Compound	Space group	Functional	Total DOS at the Fermi energy calculated with SOC [per eV per atom]
Mg2Ir3PdSi4	P-4m2, tetragonal	r²SCAN	0.34